[r2SCAN+D3(BJ)] monoclinic ordered Si₀.₅Ge₀.₅O₂ in Cc, (001) in-plane biaxial strain of -0.8%: computed band gap = 5.41 eV
[HSE06] orthorhombic ordered AlAs₀.₅Sb₀.₅ in Pmn2₁, at 3 gigapascals: computed band gap = 1.38 eV
[DD-RSH-CAM] K3RbCl4 in Cmmm: computed band gap = 9.01 eV
[GGA-PBEsol] orthorhombic Rb₃K₃Hg₃Te₂Se in Imm2: computed band gap = 1.81 eV